Relaxed structures from a DFT study of As on Ga's site next to N on As's site in GaAs (F-43m)

They can include metastable forms and reference structures, such as a clean host or a free molecule. Learned potentials proposed many of the starting structures, and made any amorphous part.

A periodic cell (As128Ga127N), relaxed in HSE06:
256
Lattice="-11.367 11.367 11.367 11.367 -11.367 11.367 11.367 11.367 -11.367" pbc="T T T"
Ga 11.369 8.533 -8.524
Ga 8.547 11.38 -8.524
As 7.119 7.12 -7.101
As 12.785 7.106 -7.101
As 9.989 9.987 -7.096
As 7.109 12.788 -7.106
Ga 5.693 5.688 -5.687
Ga 11.363 5.687 -5.675
Ga 17.046 5.686 -5.688
Ga 8.55 8.549 -5.683
Ga 5.687 11.365 -5.684
As 7.104 4.264 -4.258
As 4.268 7.105 -4.266
As 15.622 7.103 -4.266
As 7.111 9.948 -4.259
As 12.772 4.26 -4.247
As 9.938 7.105 -4.25
Ga 5.682 2.843 -2.838
Ga 11.343 2.842 -2.816
Ga 17.05 2.838 -2.84
Ga 8.512 5.682 -2.819
Ga 14.203 5.684 -2.841
Ga 5.687 8.52 -2.838
Ga 11.368 8.534 -2.848
Ga 8.541 11.373 -2.848
Ga 5.687 14.209 -2.84
Ga 2.841 17.056 -2.841
As 1.43 1.447 -1.386
As 7.092 1.433 -1.401
As 4.257 4.267 -1.419
As 9.905 4.254 -1.377
As 15.625 4.259 -1.422
As 7.078 7.095 -1.386
As 12.781 7.106 -1.421
As 9.943 9.944 -1.419
As 4.265 9.959 -1.433
As 1.428 12.8 -1.425
As 7.111 12.784 -1.423
As 4.266 15.634 -1.422
As 1.419 18.478 -1.421
Ga 2.775 8.579 -0.054
Ga 0.006 0.001 0.006
Ga 11.358 0.006 0.001
Ga 14.205 2.833 -0.004
Ga 2.871 2.865 0.045
Ga 5.661 5.654 0.045
Ga 11.359 5.682 0.002
Ga 17.044 5.678 0.002
Ga 8.524 8.519 0.007
Ga 14.204 8.524 0.002
Ga 5.687 11.363 0.005
Ga 2.847 14.215 0.002
Ga 0.001 17.055 0.002
Ga 5.669 0.073 0.075
Ga 8.452 2.856 0.075
As 1.427 -1.415 1.428
As 7.099 -1.409 1.428
As 18.484 -1.413 1.42
As -1.386 1.447 1.431
As 9.934 1.426 1.428
As 15.632 1.406 1.405
As 12.785 4.259 1.418
As 18.468 4.257 1.42
As 1.38 4.361 1.381
As 4.164 7.144 1.381
As 9.94 7.097 1.428
As 15.626 7.102 1.423
As 7.078 9.911 1.43
As 12.781 9.947 1.42
As 1.403 9.99 1.403
As -1.425 12.8 1.429
As 4.268 12.791 1.42
As 9.938 12.775 1.42
As 1.422 15.633 1.423
As -1.422 18.478 1.42
As 4.284 1.531 1.553
As 6.994 4.241 1.553
Ga 5.676 -2.832 2.846
Ga 17.059 -2.838 2.838
Ga 2.841 0.024 2.841
Ga 14.208 -0.001 2.837
Ga 11.357 2.849 2.846
Ga 17.046 2.832 2.838
Ga 8.502 5.684 2.841
Ga 14.204 5.683 2.842
Ga 11.359 8.523 2.843
Ga -0.054 8.579 2.775
Ga 8.512 11.344 2.843
Ga 2.843 11.378 2.843
Ga 0.001 14.215 2.847
Ga 5.693 14.212 2.838
Ga -2.841 17.056 2.841
Ga 2.842 17.055 2.842
Ga 8.523 0.002 2.852
Ga 0.045 2.864 2.872
As 2.884 5.641 2.884
Ga 5.66 8.481 2.871
Ga 5.548 2.977 3.226
As 1.381 7.144 4.164
As 4.267 -1.406 4.267
As 9.949 -1.425 4.261
As 15.633 -1.419 4.258
As 7.123 1.402 4.295
As 12.789 1.425 4.255
As 1.553 1.531 4.285
As -1.419 4.267 4.258
As 9.93 4.258 4.267
As 15.631 4.264 4.261
As 6.994 6.972 4.284
As -4.266 7.105 4.268
As 12.785 7.107 4.266
As 4.257 9.944 4.258
As 9.905 9.902 4.271
As -1.434 9.959 4.265
As 1.42 12.791 4.268
As 7.104 12.783 4.261
As -1.423 15.634 4.266
As 4.261 15.628 4.261
N 4.636 3.889 4.637
Ga 3.226 2.977 5.549
Ga 5.548 5.3 5.549
Ga 2.846 -2.832 5.676
Ga 8.526 -2.849 5.675
Ga 14.214 -2.843 5.677
Ga 5.712 -0.015 5.713
Ga 11.374 -0.001 5.675
Ga 0.074 0.073 5.669
Ga -2.839 2.843 5.682
Ga 8.54 2.812 5.713
Ga 14.206 2.846 5.679
Ga -5.688 5.688 5.693
Ga 0.044 5.654 5.661
Ga 11.357 5.68 5.676
Ga -2.838 8.52 5.687
Ga 2.871 8.48 5.661
Ga 8.452 8.45 5.669
Ga 11.343 11.342 5.684
Ga -5.684 11.365 5.687
Ga 0.005 11.363 5.687
Ga 5.682 11.364 5.682
Ga -2.84 14.209 5.687
Ga 2.837 14.212 5.693
Ga 8.527 14.205 5.683
As 1.552 4.241 6.995
As 4.284 6.972 6.994
As 9.942 -4.27 7.093
As 1.428 -1.409 7.099
As 7.118 -1.446 7.118
As 12.795 -1.417 7.093
As -1.401 1.433 7.093
As 4.295 1.402 7.123
As 9.971 1.407 7.118
As 15.634 1.428 7.097
As 7.123 4.23 7.123
As -4.258 4.264 7.105
As 12.789 4.27 7.1
As -7.102 7.12 7.12
As -1.386 7.095 7.079
As 9.934 7.097 7.099
As -4.259 9.948 7.112
As 1.43 9.911 7.079
As 7.092 9.926 7.093
As -7.106 12.788 7.109
As -1.423 12.784 7.112
As 4.261 12.783 7.105
As 9.944 12.781 7.109
As 7.097 15.625 7.097
Ga 11.372 -8.529 8.53
Ga 8.513 -5.683 8.514
Ga 14.21 -5.685 8.514
Ga 5.675 -2.849 8.527
Ga 11.35 -2.825 8.494
Ga 2.851 0.002 8.523
Ga 8.527 -0.002 8.527
Ga 14.208 0.012 8.513
Ga 5.712 2.812 8.541
Ga 11.374 2.85 8.527
Ga 0.074 2.856 8.452
Ga -2.82 5.682 8.512
Ga 2.841 5.684 8.502
Ga 8.523 5.673 8.523
Ga 0.006 8.519 8.525
Ga 5.668 8.45 8.452
Ga 11.358 8.524 8.519
Ga 2.843 11.344 8.512
Ga -8.525 11.38 8.548
Ga -2.848 11.373 8.541
Ga 8.519 11.351 8.519
Ga -5.684 8.549 8.551
As 9.933 -7.107 9.933
As 7.092 -4.27 9.942
As 12.77 -4.245 9.902
As 4.261 -1.425 9.95
As 9.944 -1.419 9.944
As 1.428 1.426 9.934
As -1.378 4.254 9.906
As 4.267 4.258 9.931
As 9.95 4.264 9.95
As -4.25 7.105 9.938
As 1.428 7.098 9.94
As 7.099 7.097 9.934
As -1.42 9.945 9.944
As 4.271 9.902 9.905
As 9.947 9.948 9.948
As 1.42 12.775 9.938
As 7.108 12.781 9.944
As 7.118 1.407 9.972
As -7.096 9.987 9.99
Ga 11.312 -5.617 11.313
Ga 11.349 0.031 11.35
Ga -2.817 2.842 11.343
Ga 5.683 11.342 11.343
Ga 8.529 -8.529 11.372
Ga 8.494 -2.825 11.35
Ga 0.001 0.006 11.358
Ga 5.675 -0.001 11.374
Ga 2.845 2.849 11.358
Ga 8.526 2.85 11.375
Ga -5.675 5.687 11.363
Ga 0.002 5.682 11.359
Ga 5.676 5.68 11.358
Ga -8.524 8.533 11.369
Ga -2.848 8.534 11.369
Ga 2.843 8.523 11.359
Ga 8.519 8.524 11.358
As 9.902 -4.245 12.77
As 7.092 -1.417 12.796
As 4.255 1.425 12.789
As -4.248 4.26 12.772
As 1.418 4.259 12.786
As 7.1 4.27 12.789
As -7.101 7.106 12.785
As -1.422 7.106 12.782
As 4.266 7.107 12.786
As 1.419 9.947 12.782
Ga 8.514 -5.685 14.21
Ga 5.677 -2.843 14.214
Ga 2.836 -0.001 14.208
Ga 8.513 0.012 14.209
Ga -0.004 2.833 14.205
Ga 5.679 2.846 14.207
Ga -2.841 5.684 14.204
Ga 2.842 5.683 14.204
Ga 0.001 8.524 14.205
As 4.258 -1.419 15.633
As 1.405 1.406 15.633
As 7.097 1.428 15.634
As -1.423 4.259 15.625
As 4.261 4.264 15.631
As -4.267 7.103 15.622
As 1.422 7.102 15.627
Ga 2.837 2.832 17.047
Ga 0.001 5.678 17.044
Ga 2.838 -2.838 17.059
As 1.419 -1.413 18.485
As 1.42 4.257 18.468

A periodic cell (As128Ga127N), relaxed in DD-r2SCAN (8.6% exact exchange):
256
Lattice="-11.3152 11.3152 11.3152 11.3152 -11.3152 11.3152 11.3152 11.3152 -11.3152" pbc="T T T"
Ga 11.317 8.493 -8.484
Ga 8.508 11.327 -8.484
As 7.087 7.087 -7.068
As 12.727 7.073 -7.068
As 9.944 9.94 -7.063
As 7.076 12.728 -7.073
Ga 5.667 5.661 -5.66
Ga 8.512 8.509 -5.657
Ga 5.661 11.313 -5.657
Ga 11.311 5.66 -5.649
As 7.073 4.244 -4.238
As 12.714 4.24 -4.227
As 4.249 7.072 -4.246
As 9.893 7.072 -4.23
As 15.551 7.07 -4.246
As 7.079 9.902 -4.239
As 4.247 12.736 -4.249
Ga 5.656 2.829 -2.825
Ga 11.292 2.828 -2.803
Ga 16.973 2.825 -2.826
Ga 8.474 5.656 -2.807
Ga 14.139 5.658 -2.827
Ga 5.661 8.481 -2.824
Ga 11.317 8.495 -2.834
Ga 8.502 11.321 -2.834
Ga 5.661 14.144 -2.826
Ga 2.828 16.977 -2.827
As 1.423 1.438 -1.38
As 7.061 1.425 -1.394
As 4.239 4.247 -1.412
As 9.861 4.235 -1.37
As 15.554 4.239 -1.415
As 7.048 7.062 -1.38
As 12.724 7.073 -1.414
As 4.246 9.913 -1.427
As 9.899 9.899 -1.412
As 1.422 12.74 -1.417
As 7.079 12.725 -1.416
As 4.247 15.562 -1.415
As 1.413 18.393 -1.414
Ga 2.764 8.539 -0.052
Ga 0.006 -0.001 0.007
Ga 11.306 0.005 0.002
Ga 2.857 2.849 0.043
Ga 14.141 2.82 -0.003
Ga 5.637 5.628 0.043
Ga 11.308 5.656 0.003
Ga 16.967 5.652 0.003
Ga 8.487 8.48 0.007
Ga 14.14 8.484 0.003
Ga 5.661 11.311 0.006
Ga 2.834 14.149 0.003
Ga 0.002 16.976 0.003
Ga 5.643 0.072 0.075
Ga 8.414 2.842 0.075
As 1.421 -1.41 1.422
As 7.067 -1.403 1.423
As 18.4 -1.408 1.414
As -1.381 1.438 1.424
As 9.889 1.419 1.423
As 15.561 1.399 1.4
As 12.728 4.24 1.413
As 18.384 4.237 1.415
As 1.372 4.334 1.373
As 4.152 7.114 1.373
As 9.896 7.065 1.422
As 15.556 7.069 1.417
As 1.397 9.943 1.398
As 7.048 9.867 1.424
As 12.724 9.901 1.414
As -1.418 12.74 1.423
As 4.249 12.732 1.415
As 9.893 12.717 1.414
As 1.417 15.56 1.417
As -1.415 18.392 1.414
As 4.263 1.522 1.544
As 6.964 4.222 1.544
Ga 5.651 -2.82 2.833
Ga 16.981 -2.826 2.826
Ga 2.828 0.022 2.829
Ga 8.485 0.001 2.84
Ga 14.143 -0.001 2.825
Ga 11.306 2.835 2.833
Ga 16.969 2.818 2.826
Ga 8.464 5.658 2.829
Ga 14.14 5.656 2.83
Ga -0.053 8.539 2.765
Ga 11.308 8.484 2.831
Ga 2.83 11.325 2.831
Ga 8.474 11.293 2.831
Ga 0.002 14.149 2.835
Ga 5.667 14.147 2.826
Ga -2.828 16.977 2.829
Ga 2.83 16.976 2.83
Ga 0.042 2.849 2.858
As 2.876 5.61 2.877
Ga 5.637 8.444 2.858
Ga 5.525 2.961 3.206
As 4.248 -1.4 4.248
As 9.905 -1.419 4.243
As 15.562 -1.414 4.24
As 12.731 1.418 4.237
As -1.413 4.247 4.24
As 9.886 4.238 4.248
As 15.56 4.244 4.243
As -4.246 7.072 4.25
As 1.372 7.114 4.153
As 12.728 7.074 4.247
As -1.427 9.913 4.247
As 4.239 9.899 4.24
As -4.25 12.736 4.248
As 1.414 12.732 4.25
As 7.073 12.725 4.242
As -1.416 15.562 4.247
As 4.242 15.556 4.243
As 7.091 1.395 4.276
As 1.544 1.522 4.264
As 6.964 6.942 4.264
As 9.861 9.857 4.252
N 4.621 3.865 4.621
Ga 3.206 2.961 5.526
Ga 5.525 5.28 5.526
Ga 0.074 0.072 5.644
Ga 0.042 5.628 5.638
Ga 2.857 8.444 5.638
Ga 8.414 8.412 5.644
Ga 5.654 -5.656 5.654
Ga 2.833 -2.82 5.651
Ga 8.488 -2.837 5.65
Ga 14.149 -2.831 5.652
Ga 5.686 -0.015 5.687
Ga 11.322 -0.002 5.65
Ga -2.826 2.829 5.657
Ga 8.501 2.8 5.687
Ga 14.142 2.832 5.654
Ga -5.661 5.661 5.668
Ga 11.306 5.653 5.651
Ga -2.825 8.481 5.662
Ga -5.658 11.313 5.662
Ga 0.005 11.311 5.662
Ga 5.656 11.312 5.657
Ga 11.292 11.29 5.658
Ga -2.827 14.144 5.662
Ga 2.825 14.147 5.668
As 1.544 4.222 6.964
As 4.263 6.942 6.964
As -1.381 7.062 7.049
As 1.423 9.867 7.049
As 9.897 -4.251 7.061
As 1.422 -1.403 7.068
As 7.086 -1.44 7.086
As 12.737 -1.411 7.061
As -1.395 1.425 7.061
As 4.275 1.395 7.092
As 9.926 1.4 7.086
As -4.239 4.244 7.073
As 7.091 4.211 7.092
As 12.731 4.25 7.069
As -7.069 7.087 7.088
As 9.889 7.064 7.068
As -4.239 9.902 7.08
As 7.061 9.881 7.061
As -7.073 12.728 7.077
As -1.416 12.725 7.08
As 4.242 12.725 7.073
As 9.899 12.722 7.077
As 7.065 15.554 7.066
Ga 0.074 2.842 8.415
Ga 5.643 8.412 8.415
Ga 11.32 -8.491 8.491
Ga 8.475 -5.658 8.476
Ga 14.145 -5.66 8.477
Ga 5.65 -2.837 8.489
Ga 11.298 -2.813 8.457
Ga 2.839 0.001 8.486
Ga 8.488 -0.002 8.489
Ga 14.144 0.011 8.475
Ga 5.686 2.8 8.502
Ga 11.322 2.836 8.489
Ga 8.485 5.647 8.486
Ga -2.807 5.656 8.475
Ga 2.828 5.658 8.465
Ga -5.658 8.509 8.512
Ga 0.006 8.48 8.488
Ga 11.306 8.484 8.481
Ga -8.485 11.327 8.509
Ga -2.835 11.321 8.503
Ga 2.83 11.293 8.475
Ga 8.48 11.299 8.481
As 9.888 -7.075 9.889
As 7.061 -4.251 9.898
As 12.712 -4.226 9.859
As 4.242 -1.419 9.906
As 9.899 -1.413 9.9
As 1.422 1.419 9.89
As 7.086 1.4 9.926
As -1.371 4.235 9.861
As 4.248 4.238 9.887
As 9.905 4.244 9.906
As -4.231 7.072 9.894
As 1.421 7.065 9.896
As 7.067 7.064 9.89
As -7.064 9.94 9.945
As -1.413 9.899 9.9
As 4.251 9.857 9.861
As 9.902 9.902 9.903
As 1.413 12.717 9.894
As 7.076 12.722 9.9
Ga 8.49 -8.491 11.321
Ga 11.262 -5.594 11.263
Ga 8.456 -2.813 11.299
Ga 0.002 0.005 11.307
Ga 5.65 -0.002 11.323
Ga 11.299 0.03 11.299
Ga -2.804 2.828 11.292
Ga 2.833 2.835 11.307
Ga 8.488 2.836 11.323
Ga -5.649 5.66 11.312
Ga 0.002 5.656 11.309
Ga 5.651 5.653 11.307
Ga -8.485 8.493 11.318
Ga -2.835 8.495 11.318
Ga 2.83 8.484 11.309
Ga 8.48 8.484 11.307
Ga 5.658 11.289 11.292
As 9.858 -4.226 12.713
As 7.061 -1.411 12.738
As 4.236 1.418 12.731
As -4.228 4.24 12.715
As 1.412 4.239 12.728
As 7.068 4.25 12.731
As -7.069 7.073 12.728
As -1.415 7.073 12.724
As 4.246 7.074 12.728
As 1.413 9.901 12.724
Ga 8.476 -5.66 14.146
Ga 5.652 -2.831 14.15
Ga 2.824 -0.001 14.144
Ga 8.475 0.011 14.144
Ga -0.004 2.82 14.141
Ga 5.654 2.832 14.143
Ga -2.828 5.658 14.14
Ga 2.83 5.656 14.141
Ga 0.002 8.484 14.141
As 4.239 -1.414 15.563
As 1.399 1.399 15.562
As -1.416 4.239 15.555
As 4.242 4.244 15.561
As -4.247 7.07 15.552
As 1.417 7.069 15.557
Ga 2.826 -2.826 16.982
Ga -2.827 2.825 16.973
Ga 2.825 2.818 16.97
Ga 0.002 5.652 16.968
As 1.413 -1.408 18.4
As 1.414 4.237 18.385

A periodic cell (As128Ga127N), relaxed in r2SCAN:
256
Lattice="-11.3358 11.3358 11.3358 11.3358 -11.3358 11.3358 11.3358 11.3358 -11.3358" pbc="T T T"
Ga 11.338 8.508 -8.5
Ga 8.523 11.347 -8.5
As 7.1 7.1 -7.081
As 12.751 7.086 -7.081
As 9.962 9.958 -7.076
As 7.089 12.752 -7.086
Ga 5.678 5.671 -5.671
Ga 11.332 5.671 -5.659
Ga 8.527 8.525 -5.667
Ga 5.671 11.333 -5.667
As 4.257 7.085 -4.253
As 15.58 7.083 -4.254
As 4.255 12.759 -4.257
As 12.737 4.248 -4.235
As 7.086 4.252 -4.246
As 9.912 7.085 -4.238
As 7.092 9.92 -4.246
Ga 5.667 2.835 -2.83
Ga 11.312 2.833 -2.808
Ga 17.004 2.83 -2.831
Ga 8.49 5.666 -2.812
Ga 14.165 5.668 -2.833
Ga 5.672 8.496 -2.829
Ga 11.338 8.51 -2.839
Ga 8.517 11.341 -2.839
Ga 5.671 14.169 -2.831
Ga 2.833 17.008 -2.833
As 1.426 1.44 -1.383
As 7.074 1.428 -1.397
As 9.879 4.243 -1.373
As 15.583 4.247 -1.417
As 4.247 4.255 -1.415
As 7.062 7.076 -1.383
As 12.747 7.086 -1.417
As 4.254 9.931 -1.429
As 9.917 9.917 -1.415
As 7.092 12.748 -1.418
As 1.424 12.764 -1.42
As 4.254 15.59 -1.417
As 1.416 18.426 -1.417
Ga 2.771 8.554 -0.052
Ga 0.006 -0.001 0.007
Ga 11.327 0.005 0.002
Ga 14.167 2.825 -0.003
Ga 2.862 2.854 0.042
Ga 5.648 5.639 0.042
Ga 11.329 5.666 0.003
Ga 16.998 5.662 0.003
Ga 8.503 8.495 0.007
Ga 14.166 8.5 0.002
Ga 5.672 11.331 0.006
Ga 2.839 14.175 0.003
Ga 0.002 17.007 0.002
Ga 5.654 0.071 0.074
Ga 8.43 2.847 0.074
As 1.424 -1.413 1.425
As 7.08 -1.406 1.425
As 18.433 -1.41 1.417
As -1.384 1.44 1.427
As 9.907 1.422 1.425
As 15.59 1.401 1.402
As 12.751 4.247 1.415
As 18.418 4.245 1.417
As 1.374 4.338 1.375
As 4.163 7.127 1.375
As 9.914 7.078 1.425
As 15.584 7.082 1.42
As 7.062 9.885 1.427
As 12.747 9.919 1.416
As 1.4 9.96 1.401
As 9.912 12.74 1.417
As -1.421 12.763 1.425
As 4.257 12.755 1.417
As 1.419 15.589 1.42
As -1.418 18.426 1.416
As 4.271 1.524 1.547
As 6.977 4.23 1.547
Ga 5.661 -2.825 2.839
Ga 17.012 -2.831 2.832
Ga 2.833 0.022 2.834
Ga 8.5 0.001 2.845
Ga 14.169 -0.001 2.83
Ga 11.327 2.84 2.839
Ga 17 2.824 2.831
Ga 8.48 5.668 2.834
Ga 14.166 5.667 2.835
Ga 11.329 8.499 2.836
Ga -0.052 8.554 2.771
Ga 2.836 11.346 2.836
Ga 8.49 11.314 2.836
Ga 0.002 14.175 2.84
Ga 5.678 14.173 2.831
Ga -2.833 17.008 2.834
Ga 2.835 17.007 2.835
Ga 0.041 2.854 2.863
As 2.887 5.614 2.888
Ga 5.648 8.46 2.863
Ga 5.535 2.966 3.209
As 15.59 -1.416 4.248
As 12.754 1.42 4.245
As -1.416 4.255 4.248
As 1.374 7.127 4.164
As 4.247 9.917 4.248
As 4.255 -1.403 4.256
As 9.923 -1.421 4.25
As 7.103 1.399 4.284
As 1.546 1.524 4.272
As 9.904 4.246 4.256
As 15.588 4.252 4.25
As 6.977 6.956 4.272
As -4.254 7.085 4.257
As 12.751 7.087 4.255
As -1.43 9.931 4.254
As 9.879 9.875 4.26
As 7.086 12.748 4.25
As -4.258 12.759 4.256
As 1.417 12.755 4.257
As -1.418 15.59 4.255
As 4.249 15.585 4.25
N 4.624 3.878 4.624
Ga 3.209 2.966 5.536
Ga 5.535 5.293 5.536
Ga 0.041 5.639 5.649
Ga 2.862 8.46 5.649
Ga 5.664 -5.666 5.665
Ga 2.838 -2.825 5.662
Ga 8.503 -2.842 5.661
Ga 14.175 -2.836 5.663
Ga 5.696 -0.015 5.697
Ga 11.343 -0.002 5.661
Ga 0.073 0.071 5.655
Ga -2.831 2.835 5.668
Ga 8.517 2.805 5.697
Ga 14.168 2.837 5.665
Ga -5.671 5.671 5.679
Ga 11.327 5.664 5.662
Ga 8.43 8.428 5.655
Ga -2.83 8.496 5.672
Ga -5.668 11.333 5.672
Ga 0.005 11.331 5.672
Ga 5.667 11.333 5.668
Ga 11.312 11.31 5.669
Ga -2.832 14.169 5.672
Ga 2.83 14.173 5.679
As 1.546 4.23 6.978
As 4.271 6.956 6.978
As 9.915 -4.259 7.074
As 1.424 -1.406 7.08
As 7.098 -1.442 7.099
As 12.76 -1.414 7.074
As -1.398 1.428 7.074
As 4.283 1.399 7.104
As 9.944 1.403 7.099
As 7.103 4.219 7.104
As -4.247 4.252 7.086
As 12.754 4.257 7.082
As -7.082 7.1 7.101
As -1.384 7.076 7.063
As 9.907 7.077 7.081
As -4.247 9.92 7.093
As 1.426 9.885 7.063
As 7.074 9.899 7.074
As -1.419 12.749 7.093
As 4.25 12.748 7.086
As 9.917 12.745 7.089
As -7.086 12.752 7.09
As 7.078 15.582 7.079
Ga 0.074 2.847 8.431
Ga 5.654 8.428 8.431
Ga 11.341 -8.506 8.507
Ga 8.49 -5.668 8.491
Ga 14.171 -5.67 8.492
Ga 5.66 -2.842 8.504
Ga 11.32 -2.818 8.473
Ga 2.844 0.001 8.501
Ga 8.504 -0.002 8.504
Ga 14.169 0.011 8.491
Ga 5.696 2.805 8.518
Ga 11.343 2.841 8.504
Ga -2.813 5.666 8.491
Ga 2.833 5.668 8.48
Ga 8.5 5.657 8.501
Ga -5.668 8.525 8.528
Ga 0.006 8.495 8.503
Ga 11.327 8.5 8.497
Ga -8.5 11.347 8.524
Ga -2.84 11.341 8.518
Ga 2.835 11.314 8.491
Ga 8.496 11.32 8.497
As 9.906 -7.088 9.907
As 7.074 -4.259 9.916
As 12.736 -4.234 9.878
As 4.25 -1.421 9.923
As 9.917 -1.416 9.918
As 1.424 1.422 9.908
As 7.098 1.403 9.944
As -1.374 4.242 9.88
As 4.255 4.246 9.905
As 9.923 4.252 9.923
As -4.239 7.085 9.913
As 1.424 7.078 9.915
As 7.08 7.077 9.908
As -1.416 9.917 9.918
As 4.259 9.875 9.88
As 9.92 9.92 9.921
As 1.416 12.74 9.913
As 7.089 12.745 9.918
As -7.077 9.958 9.963
Ga 8.506 -8.506 11.342
Ga 11.283 -5.605 11.284
Ga 8.472 -2.818 11.32
Ga 0.002 0.005 11.328
Ga 5.66 -0.002 11.344
Ga 11.32 0.029 11.32
Ga -2.809 2.833 11.313
Ga 2.838 2.84 11.328
Ga 8.503 2.841 11.344
Ga -5.66 5.671 11.333
Ga 0.002 5.666 11.33
Ga 5.661 5.664 11.328
Ga -8.501 8.508 11.339
Ga -2.84 8.51 11.338
Ga 2.835 8.499 11.33
Ga 8.496 8.5 11.328
Ga 5.668 11.31 11.313
As 9.877 -4.234 12.736
As -4.236 4.248 12.738
As -1.418 7.086 12.748
As 1.416 9.919 12.748
As 7.074 -1.414 12.761
As 4.244 1.42 12.754
As 1.415 4.247 12.752
As 7.081 4.257 12.754
As -7.082 7.086 12.751
As 4.254 7.087 12.752
Ga 8.491 -5.67 14.172
Ga 5.662 -2.836 14.176
Ga 2.829 -0.001 14.17
Ga 8.49 0.011 14.17
Ga -0.004 2.825 14.167
Ga 5.664 2.837 14.168
Ga -2.833 5.668 14.166
Ga 2.835 5.667 14.167
Ga 0.002 8.5 14.167
As 4.247 -1.416 15.591
As 1.402 1.401 15.59
As -1.418 4.247 15.584
As 4.249 4.252 15.589
As -4.255 7.083 15.58
As 1.419 7.082 15.585
Ga 2.831 -2.831 17.012
Ga -2.832 2.83 17.004
Ga 2.83 2.824 17.001
Ga 0.002 5.662 16.999
As 1.416 -1.41 18.434
As 1.417 4.245 18.418
